- dehydrated amorphous SiO2 surface exposing strained silicon atoms and bearing 1.4 free OH groups per square nanometer, C atom (bonded to 3 H and Si; C-Si 1.84 Å) of intact adsorbed SiMe2(NMe2)2, coverage 0.69 per nm²: r²SCAN ΔSCF on r²SCAN+rVV10 geometries (remark: not checked against measurements; one small patch, and a learned potential made the glass; the surface is metastable, as it has a lower form) ΔEb(C 1s) vs. C bound to 3 H and one Si in gaseous (CH3)2Si[N(CH3)2]2 0.67 eV, initial-state shift ΔE_init(C 1s) relative to C bonded to 3 H and Si in a free SiMe2(NMe2)2 molecule 1.50 eV, final-state contribution to the C 1s binding-energy shift relative to C bonded to 3 H and Si in gas-phase SiMe2(NMe2)2 -0.83 eV
- clean Si(100)-p(2×2) surface with asymmetric dimers, C atom (bonded to 3 H and Pt; C-Pt 2.03 Å; one of 2 alike) of intact adsorbed Pt(MeCp)Me3, coverage 0.85 per nm²: PBEsol ΔSCF on r²SCAN+rVV10 geometries (remark: not checked against measurements; partly dissociated, with a bond stretched by over 18%; at best metastable, as a reacted form is lower; less sure, as electrons probably drifted into a level that the hole pulls down) core-level C 1s binding-energy shift (relative to C bonded to 3 H and Pt in gaseous Pt(MeCp)Me3) 0.07 eV
- nitrided SiO2 on the polar faces of 4H-SiC, C atom (bonded to 4 Si at 1.85 to 1.97 Å; 3.7 Å from the defect's centre; 3.9 Å into the 4H-SiC from the interface at the Si face (0001) of 4H-SiC) at interstitial H (charge -1; 2.5 Å into the 4H-SiC from the interface at the Si face (0001) of 4H-SiC) in a stack: PBEsol ΔSCF on HSE06 geometries (remark: atoms' shifts narrowly missed their lab check; one small model of the interface) C 1s binding energy minus its average over interior sites of the 4H-SiC without the defect -0.77 eV, initial-state component of the C 1s binding-energy shift, referenced to the average peak position inside pristine 4H-SiC -0.77 eV, final-state term of ΔBE(C 1s) vs. avg. BE inside defect-free 4H-SiC 0.00 eV
- clean (0001) face of Al2O3 in the alpha phase, C atom (in C3H9Si; bonded to 3 H and Si; C-Si 1.85 Å; one of 2 alike) of the adsorbed product of the step SiMe3Cl → SiMe3* + Cl*, coverage 0.73 per nm²: r²SCAN ΔSCF on r²SCAN+rVV10 geometries (remark: not checked against measurements; the product may have lower forms) C 1s CLS (ref.: C bonded to 3 H and 1 Si in gas-phase TMSCl) -1.78 eV, initial-state part of the C 1s shift (relative to C bonded to 3 H and Si in gaseous SiMe3Cl) -0.82 eV, final-state (screening) part of the C 1s shift (relative to C bonded to 3 H and Si in gaseous SiMe3Cl) -0.96 eV
- clean NiSi(010) (Pnma setting, b the shortest axis), C atom (in C4H10Al; bonded to 2 H, C and Al, and to Ni of the surface) of reacted AlEt3 (split into C4H10Al (on Ni) and C2H5 (on Si)), coverage 0.89 per nm²: RPBE ΔSCF on r²SCAN+rVV10 geometries (remark: not checked against measurements; the thin slab distorts; the surface is metastable, as it has a lower form; other products may be lower) core-level C 1s binding-energy shift (relative to C bonded to 2 H, C and Al in gaseous AlEt3, after adding the adsorbate-free surface's work function) -1.06 eV
- clean (110) surface of molybdenum, C atom (in CH3; bonded to 3 H, and to 3 Mo of the surface; one of 3 alike) of the adsorbed product of the step AlMe* → Al* + Me* (earlier: AlMe3 monomer dissociates at its bond to Me, then the fragment gives Me to the face), coverage 0.89 per nm²: r²SCAN ΔSCF on r²SCAN+rVV10 geometries (remark: not checked against measurements; the product may have lower forms) C 1s CLS (reference: C bonded to 3 H and Al in TMAl gas, WF of the adsorbate-free surface added) -0.57 eV, initial-state part of the C 1s shift (relative to C bonded to 3 H and Al in gaseous AlMe3, after adding the adsorbate-free surface's work function) 2.63 eV, final-state (screening) part of the C 1s shift (relative to C bonded to 3 H and Al in gaseous AlMe3, after adding the adsorbate-free surface's work function) -3.20 eV
- clean (0001) surface of ruthenium, C atom (in CH3S; bonded to 3 H and S) of reacted MeSH (split into CH3S (on Ru) and H (on Ru)), coverage 0.99 per nm²: RPBE ΔSCF on r²SCAN+rVV10 geometries (remark: not checked against measurements; other products may be lower) core-level C 1s binding-energy shift (relative to C bonded to 3 H and S in gaseous MeSH, after adding the adsorbate-free surface's work function) -1.79 eV
- bare W(110), C atom (in C8H24N4Ta; bonded to 3 H and N, and to W of the surface) of reacted Ta(NMe2)5 (split into C8H24N4Ta (on W) and C2H6N (on W)), coverage 0.88 per nm²: PBEsol ΔSCF on r²SCAN+rVV10 geometries (remark: not checked against measurements; other products may be lower) C 1s core-electron binding energy shift ΔCEBE relative to C with 3 H and N as bonded neighbours in Ta(NMe2)5 vapour, after adding the work function of the surface without the adsorbate -0.33 eV
- clean (111) surface of rhodium, C atom (bonded to 3 H and N, and to Rh of the surface) of intact adsorbed Ta(NMe2)5, coverage 1.01 per nm²: PBEsol ΔSCF on r²SCAN+rVV10 geometries (remark: not checked against measurements; at best metastable, as a reacted form is lower) C 1s core-electron binding energy shift ΔCEBE relative to C with 3 H and N as bonded neighbours in Ta(NMe2)5 vapour, after adding the work function of the surface without the adsorbate -0.44 eV
- Si3N4(0001) (β phase, NH2: 6.0 nm⁻², NH: 6.0 nm⁻²), C atom (in CO; bonded to O, and to N and Si of the surface) of reacted CO (turned into CH2NO (with NH2 from the slab, on Si)), coverage 0.67 per nm²: r²SCAN ΔSCF on r²SCAN+rVV10 geometries (remark: not checked against measurements; other products may be lower; less sure, as electrons probably drifted into a level that the hole pulls down) EB(C 1s) − EB(C 1s, C bonded to O in CO gas) -5.50 eV, C 1s core-level shift minus its initial-state part, relative to C bonded to O in gas-phase CO -3.92 eV
- clean TiN(100) slab, C atom (bonded to 3 H and C) of intact adsorbed EtI, coverage 0.86 per nm²: RPBE ΔSCF on r²SCAN+rVV10 geometries (remark: not checked against measurements) core-level C 1s binding-energy shift (relative to C bonded to 3 H and C in gaseous EtI, after adding the adsorbate-free surface's work function) -2.24 eV
- bare, unpassivated (-111) surface of the monoclinic polymorph of ZrO2, C atom (bonded to O and 2 C, and to O of the surface) of intact adsorbed hexafluoroacetylacetone (enol), coverage 0.75 per nm²: r²SCAN ΔSCF on r²SCAN+rVV10 geometries (remark: not checked against measurements; at best metastable, as a reacted form is lower) C 1s core-level shift vs. gas-phase hexafluoroacetylacetone (reference C bonded to O and 2 C, 1.31, 1.36 and 1.52 Å from its non-H neighbours) -0.56 eV, initial-state part of the C 1s shift (relative to C bonded to O and 2 C in gaseous Hhfac, 1.31, 1.36 and 1.52 Å from its heavy neighbours) 0.49 eV, final-state (screening) part of the C 1s shift (relative to C bonded to O and 2 C in gaseous Hhfac, 1.31, 1.36 and 1.52 Å from its heavy neighbours) -1.05 eV
- monoclinic hafnium(IV) oxide (space group P21/c, monoclinic), C_{O}-S_{O} associate, charge -2, on the O site with 4 Hf at 2.14 to 2.25 Å and the O site with 3 Hf at 2.04 to 2.14 Å, atom: C with 4 Hf at 2.09 to 2.17 Å and 2 O at 2.61 to 2.69 Å, part of the defect: PBEsol ΔSCF on r²SCAN geometries (remark: such values missed their lab check) ΔEB(C 1s) relative to C_i (q = +4) -11.59 eV
- bare C54-phase TiSi2(001), C atom (bonded to 2 H, C and S) of intact adsorbed EtSH, coverage 0.64 per nm²: r²SCAN ΔSCF on r²SCAN+rVV10 geometries (remark: not checked against measurements; the thin slab distorts; the surface is metastable, as it has a lower form) core-level C 1s binding-energy shift (relative to C bonded to 2 H, C and S in gaseous EtSH, after adding the adsorbate-free surface's work function) -2.01 eV, initial-state part of the C 1s shift (relative to C bonded to 2 H, C and S in gaseous EtSH, after adding the adsorbate-free surface's work function) 0.66 eV, final-state (screening) part of the C 1s shift (relative to C bonded to 2 H, C and S in gaseous EtSH, after adding the adsorbate-free surface's work function) -2.67 eV
- bare RuAl(110), C atom (in C12H13Ru; bonded to H and 2 C, and to Ru of the surface; one of 2 alike) of reacted (benzene)(1,3-cyclohexadiene)ruthenium (split into C12H13Ru (on Al and Ru) and H (on Ru)), coverage 1.00 per nm²: r²SCAN ΔSCF on r²SCAN+rVV10 geometries (remark: not checked against measurements; other products may be lower) core-level C 1s binding-energy shift (relative to C bonded to H, 2 C and Ru in gaseous Ru(C6H6)(chd), 1.42, 1.42 and 2.21 Å from its heavy neighbours, after adding the adsorbate-free surface's work function) -1.41 eV, initial-state part of the C 1s shift (relative to C bonded to H, 2 C and Ru in gaseous Ru(C6H6)(chd), 1.42, 1.42 and 2.21 Å from its heavy neighbours, after adding the adsorbate-free surface's work function) 0.97 eV, final-state (screening) part of the C 1s shift (relative to C bonded to H, 2 C and Ru in gaseous Ru(C6H6)(chd), 1.42, 1.42 and 2.21 Å from its heavy neighbours, after adding the adsorbate-free surface's work function) -2.38 eV
- clean (111) surface of iridium, C atom (bonded to 3 H and Al, and to Ir of the surface) of intact adsorbed AlMe2Cl, coverage 0.98 per nm²: PBEsol ΔSCF on r²SCAN+rVV10 geometries (remark: not checked against measurements; partly dissociated, with a bond stretched by over 18%) C 1s XPS chemical shift vs. gas-phase Al(CH3)2Cl (its C bonded to 3 H and Al), corrected by adding the work function of the surface without the adsorbate -0.70 eV